DFT results

According to r²SCAN+SOC, the neutral B interstitial (B_i) in ordered Zr0.875Ti0.125N (P4/mmm) (pure-element reservoirs, 32-atom supercell) (remark: doubtful: it includes the strain energy of another functional's geometry) has a formation energy of 3.2 eV.
According to HSE06, a Sb-on-Ge substitution (Sb_Ge) in Nb5BGe3 (P63/mcm) (doped with 16.7% antimony) has a density of states within about 0.4 eV of the Fermi level of 0.406 states/eV per atom.
At the r²SCAN level, intermetallic MgMn2Rh3 (P4/mmm) shows a density of states within about 0.4 eV of the Fermi level of 0.798 states/eV per atom, a spin polarisation near the Fermi level of 55.08 % and a largest spin moment on one atom of 3.784 μB.
According to HSE06, a neutral Mg interstitial in Mg14GaSn (Amm2) (32-atom cell, from the pure elements) (remark: doubtful: it includes the strain energy of another functional's geometry) has a formation energy of 1.5 eV.
According to r²SCAN, Hg4Zn2Se3Te3 (Cm) has a lattice constant a of 7.599 Å, a lattice constant b of 4.399 Å, a lattice constant c of 21.65 Å, a density of 7.126 g/cm³, a mean distance to the nearest neighbour of 2.625 Å and a mean distance from Te to its 4 nearest neighbours of 2.768 Å.
At the r²SCAN level, a Ga-on-Si substitution (Ga_Si) in lutetium gold silicide (LuAuSi) (P-6m2) (substitution level 1/8) shows a lattice constant a of 4.290 Å, a lattice constant c of 7.198 Å, a mean distance from the doped site to its 3 nearest neighbours of 2.578 Å and a change in volume per atom of 0.637 %.
At the PBEsol level, intermetallic FeCd6 (Cmcm) shows a reflectance at 589 nm of 67.86 %, a refractive index at 589 nm of 3.727, an extinction coefficient at 589 nm of 4.902, a refractive index at 193 nm of 0.346 and an extinction coefficient at 193 nm of 1.636.
At the HSE06 level, intermetallic Ag2Al3 (R-3m) shows a density of states within about 0.2 eV of the Fermi level of 0.192 states/eV per atom.